Simulation summary

Compound  Case  Method  Remark  Result
a-InGaZnO4 (cooling rate 3 K/ps)  Ga atom (bonded to 4 O; 3.72 Å from the defect) at an O vacancy (charge +2; the missing O was bonded to 3 In; nearest metals In at 2.2 Å, In at 2.3 Å, In at 2.4 Å, Zn at 2.8 Å and Ga at 3.4 Å)  r2SCAN  such values missed their lab check; a learned potential made the glass; includes a lasting rearrangement of the glass  NQCC C_Q for Ga-71 -22.3 MHz; EFG tensor asymmetry 0.74
amorphous 1:4:1 indium-gallium-zinc oxide  Ga atom (bonded to 4 O; 2.88 Å from the defect) at an O vacancy (charge +2; the missing O was bonded to 3 Ga; nearest metals Ga at 2.0 Å, Ga at 2.1 Å, Ga at 2.2 Å, Ga at 2.9 Å and Ga at 3.5 Å)  HSE06 on r²SCAN geometries  such values missed their lab check; a learned potential made the glass; includes a lasting rearrangement of the glass; the sign means little, as η is near 1  NQCC C_Q for Ga-71 13.5 MHz
amorphous 3:1:1 indium-gallium-zinc oxide  Ga atom (bonded to 4 O; 1.92 Å from the defect) at an O vacancy (charge +2; the missing O was bonded to 2 In and 1 Ga; nearest metals Ga at 1.9 Å, In at 2.2 Å, In at 2.2 Å, In at 3.4 Å and In at 3.8 Å)  HSE06 on r²SCAN geometries  such values missed their lab check; a learned potential made the glass; includes a lasting rearrangement of the glass; the sign means little, as η is near 1  NQCC C_Q for Ga-71 17.5 MHz
amorphous 1:3:2 indium-gallium-zinc oxide  Ga atom (with a share of the trapped electrons; neighbours O at 1.84, 1.85 and 1.89 Å; nearest metal Ga at 2.87 Å; 1.67 Å from the defect) at an O vacancy (charge 0; the missing O was bonded to 2 Ga and 1 Zn; nearest metals Ga at 1.6 Å, Ga at 1.7 Å, Zn at 1.8 Å, Ga at 3.7 Å and Zn at 3.9 Å)  LAK on r²SCAN geometries  such values missed their lab check; a learned potential made the glass  NQCC C_Q for Ga-71 -15.4 MHz; EFG tensor asymmetry 0.49
amorphous GaZnO_x (Ga/Zn = 5/1)  Ga atom (bonded to 5 O at 1.88 to 2.01 Å) (the higher in coupling of 2 such), melt-quench model no. 1, without defects  HSE06 on r²SCAN geometries  such values missed their lab check; a learned potential made the glass  NQCC C_Q for Ga-71 21.8 MHz
amorphous 1:1:4 indium-gallium-zinc oxide  Ga atom (bonded to 4 O; 3.12 Å from the defect) at interstitial H (charge +1; as a hydroxyl; nearest metals Ga at 2.4 Å, Zn at 2.6 Å, In at 2.6 Å, Ga at 3.1 Å and Ga at 3.5 Å)  LAK on r²SCAN geometries  such values missed their lab check; a learned potential made the glass  NQCC C_Q for Ga-71 13.8 MHz
amorphous InGaO_x (In/Ga = 1/5)  Ga atom (bonded to 5 O at 1.87 to 1.97 Å), melt-quench model no. 1, without defects  r2SCAN  such values missed their lab check; a learned potential made the glass  NQCC C_Q for Ga-71 10.6 MHz; EFG tensor asymmetry 0.53
amorphous Ga2O3  Ga atom (neighbours O at 1.87, 1.89 and 1.90 Å; H at 1.53 Å; nearest metal Ga at 3.04 Å; 1.53 Å from the defect) at interstitial H (charge -1; as H on metal; nearest metals Ga at 1.5 Å, Ga at 3.0 Å, Ga at 3.1 Å, Ga at 3.1 Å and Ga at 3.2 Å)  r2SCAN  such values missed their lab check; a learned potential made the glass; usually not the lowest form at this charge  NQCC C_Q for Ga-71 -32.9 MHz; EFG tensor asymmetry 0.10
amorphous In-Ga-Zn oxide (In:Ga:Zn = 2:1:1)  Ga atom (bonded to 4 O; 2.87 Å from the defect) at an O vacancy (charge +2; the missing O was bonded to 2 In and 1 Ga; nearest metals In at 2.2 Å, Ga at 2.9 Å, Zn at 3.2 Å, In at 3.4 Å and Ga at 3.8 Å)  HSE06 on r²SCAN geometries  such values missed their lab check; a learned potential made the glass  NQCC C_Q for Ga-71 -16.8 MHz
amorphous InGaO_x (In/Ga = 1/1)  Ga atom (bonded to 4 O at 1.80 to 1.89 Å) (the higher in coupling of 2 such), melt-quench model no. 4, without defects  LAK on r²SCAN geometries  such values missed their lab check; a learned potential made the glass  NQCC C_Q for Ga-71 -14.0 MHz
amorphous 4:1:1 indium-gallium-zinc oxide  Ga atom (bonded to 5 O; 3.35 Å from the defect) at interstitial H (charge -1; as H on metal; nearest metals In at 1.8 Å, Zn at 2.1 Å, In at 2.6 Å, Zn at 2.8 Å and In at 3.0 Å)  HSE06 on r²SCAN geometries  such values missed their lab check; a learned potential made the glass; usually not the lowest form at this charge  NQCC C_Q for Ga-71 24.1 MHz
amorphous 5:1:3 indium-gallium-zinc oxide  Ga atom (bonded to 5 O; 3.11 Å from the defect) at an O vacancy (charge +2; the missing O was bonded to 3 In; nearest metals In at 2.1 Å, In at 2.4 Å, In at 2.5 Å, Ga at 3.1 Å and Zn at 3.5 Å)  r2SCAN  such values missed their lab check; a learned potential made the glass  NQCC C_Q for Ga-71 -11.1 MHz; EFG tensor asymmetry 0.24